Calculated properties

ZrAgZnSn [Pmmm], neutral Zr vacancy, 32-atom cell by vdW-DF2 => mean density of states in a window of roughly ±0.4 eV centred on E$_F$ 0.452 states/eV per atom
HfZrCN [P3m1], neutral Hf-on-Zr antisite (site 2 of 3), 36-atom cell by HSE03 => mean density of states in a window of roughly ±0.4 eV centred on E$_F$ 0.196 states/eV per atom
Y5Si3 [P63/mcm], Hf substituting for Y (8-fold site), 1 in 20 by DFT-PBEsol => mean density of states in a window of roughly ±0.4 eV centred on E$_F$ 0.716 states/eV per atom
CoZr$_6$As$_2$ [P31m], neutral native cobalt interstitial, 27-atom cell by AM05 => mean density of states in a window of roughly ±0.4 eV centred on E$_F$ 0.829 states/eV per atom